Computed values

Compound	Space group	Case	Theory	Remark	Result
Si(100)-(2×1) with Br-saturated dimers (1 Br on each dimer Si)	-	one impact of a neutral 25 eV Ar atom, incident along the normal, on a line that passes 0.93 Å from Br 2.1 Å above the top and 0.70 Å from Si at the top, slab at 0 K	r2SCAN molecular dynamics	not checked against measurements; one trajectory, not a mean	number of the slab's bonds left broken (between the atoms that remain, after relaxing) 3; number of new bonds in the slab (between the atoms that remain, after relaxing) 3
bare Cu(111)	-	reaction Mo(cht)(CO)3 → Mo(cht)(CO)2* + CO* (Mo(cht)(CO)3 = tricarbonyl(cycloheptatriene)molybdenum), 0.88 nm² cell	rev-vdW-DF2//r2SCAN+rVV10	r2SCAN+rVV10 missed its lab check on barriers; a higher saddle may lie on the way	TS energy relative to separated reactants -0.44 eV
beta-Si3N4 (0001) surface, 6.0 NH2/nm² + 6.0 NH/nm²	-	reaction N-HfCl3* + NH3 + NH3 → N-HfCl2(NH2)* + NH3·HCl (co-reactant's ligand exchange; following N-H* + HfCl4 → N-HfCl3* + HCl; the grafted Hf is bonded to one N and three NH2 of the surface), surface supercell of 1.50 nm²	transition-state theory on RPBE//r2SCAN+rVV10	r2SCAN+rVV10 missed its lab check on barriers; the products lie above the transition state	log10 of the surface reaction rate constant in s⁻¹, starting from the adsorbed state, at 100 °C -1.9; log10 of the surface reaction rate constant in s⁻¹, starting from the adsorbed state, at 200 °C 0.7; log10 of the surface reaction rate constant in s⁻¹, starting from the adsorbed state, at 300 °C 2.3
the hcp Ru(0001) / CsCl-type RuSi(110) junction	-	listed from the bottom up, matched at 15:8 surface cells, strained by up to 0.8%, close-packed rows parallel	r2SCAN + Landauer transport	this method missed its lab check on sharp joins of pure metals; an idealized interface	resistance-area product 4.61 fΩ m²; ⟨R⟩ for electrons impinging from the bottom Ru lead 90.2 %; average reflection probability of electrons arriving from the overlying RuSi 60.7 %; ballistic Landauer conductance per unit area 0.1636 ×10¹⁵ S/m²
[MoO2(HPO4)(OH)(H2O)2]⁻(aq)	-	distorted octahedral, singlet, ligand bound by 1 phosphoryl O, protonated at phosphoryl O; ligand, in any protonation state: phosphate	ωB97M-V/SMD//B3LYP-D4 with no outer waters	-	IAO charge on Mo 1.88 e; IAO-derived net charge of bound HPO4 -1.35 e; IAO atomic charge averaged over the oxo O atoms -0.61 e; mean IAO charge of the aqua ligands 0.05 e; intrinsic atomic orbital (IAO) charge of the hydroxo ligand -0.41 e; most positive H atomic charge (IAO) 0.431 e
amorphous InGaZnO4 (cooled at 270 K/ps)	-	Zn atom (bonded to 5 O; to 3 O without the defect; 2.26 Å from the defect) at an O vacancy holding one H (charge +1; as H on metal; the missing O was bonded to 1 In and 3 Zn; nearest metals Zn at 1.9 Å, Zn at 2.3 Å, In at 2.6 Å, Zn at 2.9 Å and Ga at 3.2 Å)	r2SCAN	such values missed their lab check; a learned potential made the glass; includes a lasting rearrangement of the glass	⁶⁷Zn quadrupolar coupling constant C_Q 28.1 MHz; ηQ 0.57
gas-phase reaction AlH3 + H2S → AlH2(SH) + H2	-	-	r2SCAN-D4//PBE0-D3(BJ)	not checked against measurements	ΔH_298K for the reaction -112.8 kJ mol⁻¹
Ti3P-type Ta3Si	-	-	r2SCAN+rVV10//rev-vdW-DF2	not checked against measurements	temperature-dependent free energy of formation evaluated at 200 °C in the harmonic approximation -0.468 eV/atom; temperature-dependent free energy of formation evaluated at 300 °C in the harmonic approximation -0.463 eV/atom; temperature-dependent free energy of formation evaluated at 400 °C in the harmonic approximation -0.459 eV/atom
RhHfGe	P-62m, hexagonal	r2SCAN-relaxed structure	PBEsol	-	ρ₀λ product along a (constant mean free path approximation) 21.4 ×10⁻¹⁶ Ω m²; c-axis ρ₀λ figure of merit in the constant-mean-free-path approximation 13.5 ×10⁻¹⁶ Ω m²; ratio λ/⟨σ⟩ of mean free path to direction-averaged conductivity (constant λ) 17.9 ×10⁻¹⁶ Ω m²
a-SiO2 with an OH site density of 4.1 sites/nm²	-	reaction O-[C3H9Si]* + HfCl4 → O-HfCl3* + [C3H9Si]Cl at a full inhibitor layer of (dimethylamino)trimethylsilane (bound by SiMe3(NMe2) + H* → SiC3H9* + C2H7N; 2.8 per nm²), less one molecule per cell,, surface cell area 1.45 nm², p = 10 Pa	transition-state theory on HSE06-D3(BJ)//r2SCAN+rVV10	not checked against measurements; one patch of a glass that a learned potential made; the slab has a lower form; with estimated vibrations	decadic logarithm of the rate coefficient in s⁻¹ for reaction out of the adsorbed state at 250 °C -3.4
pair of neutral P and Y atoms in vacuum	-	lowest electronic state found, head-on collision, vs. center-of-mass energy	scalar-relativistic MP2	not checked against measurements; less sure, as one determinant describes the pair poorly	closest-approach distance at 30 eV 1.314 Å
GaCaGe	P6_3/mmc, hexagonal	r2SCAN-relaxed structure	r2SCAN + Boltzmann transport with a constant mean free path	this method missed its lab check; the mean Hall coefficient's sign depends on the scattering that is assumed; the bands' parts of the mean Hall coefficient nearly cancel, so unequal scattering could change even its sign; so anisotropic that a polycrystal's value can lie far from the mean	low-field Hall coefficient R0 for H ∥ a at T = 295 K -14.3 ×10⁻¹⁰ m³/C; low-field ordinary Hall coeff. (295 K, B ∥ c, n-type negative) 19.4 ×10⁻¹⁰ m³/C; ordinary ⟨RH⟩ (295 K, B → 0, orientation average) -3.05 ×10⁻¹⁰ m³/C